compound; space group; case; theory; remark; result; measured
Ti2PbC; P63/mmc; +0.75% biaxial strain in the (0001) plane; optB88-vdW; -; density of states within about 0.2 eV of the Fermi level 0.559 states/eV per atom; -
SrVO2Se; P4/mmm; -; DFT (LDA); -; "density 5.595 g/cm³; mean distance to the nearest neighbour 2.210 Å; lattice constant a 3.909 Å; lattice constant c 4.847 Å; mean distance from the V site to its 4 nearest neighbours 1.954 Å"; -
In2Ga2PSb3; R3m; -; DFT-PBEsol; doubtful; density of states within about 0.2 eV of the Fermi level 0.032 states/eV per atom; -
VF2Cl; P4/mmm; -; DFT-PBE; -; "density of states within about 0.2 eV of the Fermi level 0.856 states/eV per atom; mean Fermi velocity 1.660 10⁵ m/s; spin polarisation near the Fermi level 100 %; largest spin moment on one atom 1.805 μB"; -
SnSi2Ge3; Imm2; -; SevenNet-0 (machine-learned potential); -; energy of formation 0.02 eV/atom; -
La2BiAl3O9; Cmmm; -; PBE0@PBE; doubtful: the step to a band edge, which was taken from another method's bands, may not hold here; calculated smallest direct gap 5.786 eV; -
ordered Cd0.5Hg0.5Se; P-4m2; -; DFT-PBEsol; doubtful; "shear modulus (Hill average) 13.47 GPa; Young's modulus (Hill average) 37.18 GPa; Poisson's ratio (Hill average) 0.380; longitudinal speed of sound in a polycrystal 3.196 km/s; transverse speed of sound in a polycrystal 1.405 km/s; elastic Debye temperature 154.3 K"; -
SnSi5C6; C2; +2.4% biaxial strain in the (100) plane, other dimensions held; DFT-PBEsol; -; mean electron mass 0.29 m_e; -
Fe6Ga2C; P4/mmm; -1.2% biaxial strain in the (100) plane; DFT (LDA); -; "density of states within about 0.2 eV of the Fermi level 0.824 states/eV per atom; spin polarisation near the Fermi level -56.78 %; largest spin moment on one atom 2.217 μB"; -
Na2PdC2; P-3m1; -; DFT (LDA); -; volume 17.0 Å³/atom; -
Hf3Si3N8; Imm2; -; DFT-PBE; -; "density 7.393 g/cm³; mean distance to the nearest neighbour 1.810 Å; lattice constant a 6.309 Å; lattice constant b 6.977 Å; lattice constant c 7.468 Å; mean distance from the Hf site to its first shell of neighbours 2.199 Å"; -
LaIn2Sn; P4/mmm; +1.5% biaxial strain in the (110) plane; DFT-PBE; -; calculated band gap 0.00 eV; -
NiPt; P2; -; DFT-PBE; -; "shortest distance from Ni to its first shell of neighbours 2.608 Å; longest distance from Ni to its first shell of neighbours 2.767 Å"; -
CoNi3SiGe3; Pm; -; MACE-MPA-0 (machine-learned potential); without LO-TO splitting; top optical phonon 338 cm-1; -
ordered Sb2Se0.5Te2.5; P1; +2% biaxial strain in the (100) plane; r2SCAN+D3(BJ); -; "longest distance from Sb to its first shell of neighbours 3.249 Å; strain normal to the (100) plane -0.932 %"; -
ZrGeSi2O8; C2; -; HSE06@PBE; -; calculated band gap 6.50 eV; -
MoNi; P4/mmm; -; DFT-r2SCAN; doubtful: it includes the strain energy of another functional's geometry; energy of formation 0.13 eV/atom; -
Mg3Sb2As2P2; Cmm2; +1% uniaxial strain along [010]; DFT-r2SCAN; -; "longest distance from As to its first shell of neighbours 2.800 Å; mean transverse strain -0.353 %"; -
perovskite barium tin oxide; -; -; HSE06@PBE; -; calculated band gap 2.95 eV; band gap 3.1 eV (perovskite)
PbZnSSe; R3m; -; DFT-PBEsol; -; volume 27.0 Å³/atom; -
Sc4Ir2InAl; Pmmm; -; PET-OMat-S (machine-learned potential); -; lowest optical phonon at the zone centre (negative if imaginary) 51.25 cm⁻¹; -
B3N2P; P-6m2; -; DFT (LDA); -; volume 11.0 Å³/atom; -
Cd3Pb2SiCl18; -; free-standing 2D crystal; HSE06@PBE; -; electron affinity 5.97 eV; -
Pb2SnTiO6; Fm-3m; -; SevenNet-l3i5 (machine-learned potential); -; lowest optical phonon at the zone centre (negative if imaginary) -108.2 cm⁻¹; -